Calculated properties

crystal, symmetry, system, method, work function φ [eV]
Ti2NbSi, Cmcm, (021) surface, r²SCAN, 3.96